crystal  symmetry  functional  volume [Å³ per atom]
monoclinic Ba2SiSe3S  P2_1/m  r2SCAN+rVV10  29.3
tetragonal Ga3CuTi4  P4/mmm  r²SCAN  15.2